Computed values

Q: What does r2SCAN meta-GGA give for Y2TiTaSi2 [P-4m2]?
A: The V_zz at the Ta nucleus is -6.61 ×10²¹ V/m², the tantalum electric field gradient (EFG) asymmetry parameter is 0.00, the size of the Ta NMR quadrupolar coupling C_Q is 507 MHz, the max. NQR freq. (Ta) is 109 MHz, the V_zz at the Si nucleus is 0.32 ×10²¹ V/m² and the silicon electric field gradient (EFG) asymmetry parameter is 0.14.

Q: What does r2SCAN meta-GGA give for BaBi6O4(PO4)4 [P-1]?
A: The V_zz at the Ba nucleus is -5.18 ×10²¹ V/m², the barium electric field gradient (EFG) asymmetry parameter is 0.92, the size of the Ba NMR quadrupolar coupling C_Q is 29.6 MHz and the max. NQR freq. (Ba) is 16.8 MHz.